At the DFT-HSE06 level, a neutral Li interstitial in Fr2KAgF6 (Fm-3m) (30-atom cell) (remark: doubtful: the average over energy may be far from the value at the Fermi level itself, and can even change the other way) shows a density of states within about 0.4 eV of the Fermi energy of 0.265 states/eV per atom.
At the DFT-HSE06 level, W substituting for V (site 1 of 2) in TaV3Mo4 (Pmmm) (1 in 12) shows a density of states within about 0.4 eV of the Fermi energy of 0.620 states/eV per atom.
At the DFT-PBEsol level, AlMg3Sr4 (P4/mmm, No. 123) shows a density of states within about 0.4 eV of the Fermi energy of 0.778 states/eV per atom.
According to rev-vdW-DF2, a neutral missing silicon atom (next to 1 Mo, 5 Si and 4 W) in MoW3Ge2Si6 (Pm, No. 6) (24-atom simulation cell) has a density of states within about 0.4 eV of the Fermi energy of 0.371 states/eV per atom.
According to rMS-RPBEl, Rh2ZrHf3 (P4mm, No. 99) has a density of states within about 0.4 eV of the Fermi energy of 0.775 states/eV per atom.
According to SOGGA, a ruthenium-for-rhodium substitution in CoRhLa6 (R-3, No. 148) (on 1 of 4 sublattice sites) has a density of states within about 0.4 eV of the Fermi energy of 1.136 states/eV per atom.
At the DFT-r2SCAN level, a neutral interstitial hydrogen atom in Al4Ni2CoTi (P4/mmm, No. 123) (32-atom simulation cell) shows a density of states within about 0.4 eV of the Fermi energy of 0.510 states/eV per atom.
At the optPBE-vdW level, a tungsten-for-tantalum substitution (site 2 of 2) in Mo8Ta3 (C2/m, No. 12) (on 1 of 9 sublattice sites) shows a density of states within about 0.4 eV of the Fermi energy of 0.514 states/eV per atom.
At the DFT-r2SCAN level, Sn6Ge14As (P1, No. 1) (two widely spaced dopants) shows a density of states within about 0.4 eV of the Fermi energy of 0.198 states/eV per atom.
At the DFT-HSE06 level, a neutral missing gold atom in Zn2AuCaGe (I4mm, No. 107) (25-atom simulation cell) shows a density of states within about 0.4 eV of the Fermi energy of 0.279 states/eV per atom.
According to optB86b-vdW, a germanium-for-nickel substitution in Ni2ZrSi2 (I4/mmm, No. 139) (on 1 of 10 sublattice sites) has a density of states within about 0.4 eV of the Fermi energy of 0.451 states/eV per atom.
According to DFT-r2SCAN, a neutral carbon-on-nitrogen antisite defect (next to 6 Ti) in Ti3HfC2N2 (P4/mmm, No. 123) (32-atom simulation cell) has a density of states within about 0.4 eV of the Fermi energy of 0.276 states/eV per atom.